Calculated properties

We ran MACE-MPA-0+D3(BJ) (machine-learned potential) on Y2In2AlGaN6 in Pm (remark: without LO-TO splitting) and found that its ω_max(Γ) is 559 cm-1. We ran DFT (PBE) on Ni2Pt2Fe in Imm2 and found that its net magnetic moment μ is 0.99 μ_B/atom. We ran PBE+D3(BJ) on a 2D form of GeSSe (+2% biaxial strain in its plane) (remark: without LO-TO splitting) and found that its ω_max(Γ) is 356 cm-1. We ran DFT (PBE) on HfRbCsF6 in P3m1 (+1% uniaxial strain along [11-20]) and found that its lattice parameter a is 6.385 Å, its cell parameter along the c axis is 5.058 Å, its ρ_calc is 4.718 g/cm³, its average distance from each atom to its closest neighbor is 2.252 Å, its shortest bond length from F to its first coordination sphere is 2.016 Å and its longest F bond length in the first coordination shell is 2.023 Å.